Simulation summary

We ran DFT (r2SCAN) on DyCd in Pm-3m and found that its unscreened plasma frequency ω_p from the r²SCAN functional is 4.32 eV, its r2SCAN resistivity of a square wire of width 8 nm at 300 K is 49.8 micro-ohm cm, its Ziman resistivity ρ_e-ph at T = 77 K is 7.73 micro-ohm cm, its Drude mean free time of electrons at 300 K from the r2SCAN functional is 7.3 fs, its r2SCAN phonon-limited TCR at 300 K is 0.342 % per K and its ρ_max/ρ_min over crystal directions in r2SCAN is 1.00.
When CuKSn2 in Cmcm is calculated with DFT (r2SCAN), the unscreened plasma frequency ω_p from the r²SCAN functional is 3.59 eV, the r2SCAN resistivity of a square wire of width 8 nm at 300 K is 48.6 micro-ohm cm, the ρ_ph(77 K) from Ziman's formula with r2SCAN is 7.32 micro-ohm cm, the Drude mean free time of electrons at 300 K from the r2SCAN functional is 11.1 fs, the r2SCAN phonon-limited TCR at 300 K is 0.343 % per K and the ρ_max/ρ_min over crystal directions in r2SCAN is 4.72.
We ran DFT (r2SCAN) on Au3In5Pr2 in Cmc21 and found that its unscreened plasma frequency ω_p from the r²SCAN functional is 3.12 eV, its r2SCAN resistivity of a square wire of width 8 nm at 300 K is 50.6 micro-ohm cm, its ρ_ph(77 K) from Ziman's formula with r2SCAN is 14.45 micro-ohm cm, its Drude mean free time of electrons at 300 K from the r2SCAN functional is 7.7 fs, its r2SCAN phonon-limited TCR at 300 K is 0.341 % per K and its ratio of the largest to the smallest principal resistivity is 3.66.
When Y8As3S4 in C2/m is calculated with DFT (r2SCAN), the unscreened plasma frequency ω_p from the r²SCAN functional is 2.83 eV, the r2SCAN resistivity of a square wire of width 8 nm at 300 K is 72.8 micro-ohm cm, the ρ_ph(77 K) from Ziman's formula with r2SCAN is 6.63 micro-ohm cm, the Drude mean free time of electrons at 300 K from the r2SCAN functional is 13.5 fs, the phonon-limited (1/ρ)(dρ/dT) at T = 300 K is 0.367 % per K and the ρ_max/ρ_min over crystal directions in r2SCAN is 1.08.
When Cu4Sc3Si4 in Immm is calculated with DFT (r2SCAN), the unscreened plasma frequency ω_p from the r²SCAN functional is 3.17 eV, the r2SCAN resistivity of a square wire of width 8 nm at 300 K is 31.8 micro-ohm cm, the ρ_ph(77 K) from Ziman's formula with r2SCAN is 1.90 micro-ohm cm, the Drude mean free time of electrons at 300 K from the r2SCAN functional is 29.4 fs, the r2SCAN phonon-limited TCR at 300 K is 0.391 % per K and the ρ_max/ρ_min over crystal directions in r2SCAN is 2.47.
We ran the bands' velocities (r2SCAN, with PBEsol's spin-orbit correction) on Ni2SbTe in P-6m2 and found that its unscreened plasma frequency ω_p from the r²SCAN functional is 5.29 eV.
When Th5Pd2 in C2/c is calculated with DFT (r2SCAN), the unscreened plasma frequency ω_p from the r²SCAN functional is 2.43 eV, the r2SCAN resistivity of a square wire of width 8 nm at 300 K is 171.4 micro-ohm cm, the ρ_ph(77 K) from Ziman's formula with r2SCAN is 36.00 micro-ohm cm, the Drude mean free time of electrons at 300 K from the r2SCAN functional is 5.3 fs, the r2SCAN phonon-limited TCR at 300 K is 0.339 % per K and the ratio of the largest to the smallest principal resistivity is 1.25.
When Cu4Ge4Sc3 in Immm is calculated with DFT (r2SCAN), the unscreened plasma frequency ω_p from the r²SCAN functional is 3.15 eV, the r2SCAN resistivity of a square wire of width 8 nm at 300 K is 35.0 micro-ohm cm, the ρ_ph(77 K) from Ziman's formula with r2SCAN is 2.89 micro-ohm cm, the Drude mean free time of electrons at 300 K from the r2SCAN functional is 25.0 fs, the r2SCAN phonon-limited TCR at 300 K is 0.367 % per K and the ρ_max/ρ_min over crystal directions in r2SCAN is 2.55.
When Pr2Ni3Si5 in Ibam is calculated with DFT (r2SCAN), the unscreened plasma frequency ω_p from the r²SCAN functional is 3.32 eV, the r2SCAN resistivity of a square wire of width 8 nm at 300 K is 37.8 micro-ohm cm, the ρ_ph(77 K) from Ziman's formula with r2SCAN is 2.90 micro-ohm cm, the Drude mean free time of electrons at 300 K from the r2SCAN functional is 18.3 fs, the r2SCAN phonon-limited TCR at 300 K is 0.389 % per K and the ρ_max/ρ_min over crystal directions in r2SCAN is 2.01.
We ran DFT (r2SCAN) on Al4PtSi2Tb2 in I4/mmm and found that its unscreened plasma frequency ω_p from the r²SCAN functional is 3.98 eV, its r2SCAN resistivity of a square wire of width 8 nm at 300 K is 34.2 micro-ohm cm, its ρ_ph(77 K) from Ziman's formula with r2SCAN is 3.70 micro-ohm cm, its Drude mean free time of electrons at 300 K from the r2SCAN functional is 11.3 fs, its phonon-limited (1/ρ)(dρ/dT) at T = 300 K is 0.378 % per K and its ρ_max/ρ_min over crystal directions in r2SCAN is 4.53.
When BNZr4 in Imma is calculated with DFT (r2SCAN), the unscreened plasma frequency ω_p from the r²SCAN functional is 2.64 eV, the r2SCAN resistivity of a square wire of width 8 nm at 300 K is 56.2 micro-ohm cm, the ρ_ph(77 K) from Ziman's formula with r2SCAN is 3.85 micro-ohm cm, the Drude mean free time of electrons at 300 K from the r2SCAN functional is 21.7 fs, the r2SCAN phonon-limited TCR at 300 K is 0.404 % per K and the ratio of the largest to the smallest principal resistivity is 1.32.